r²SCAN predicts that GeSi6C7 (R3m) has a hole effective mass (harmonic mean over directions) of 0.593 m_e.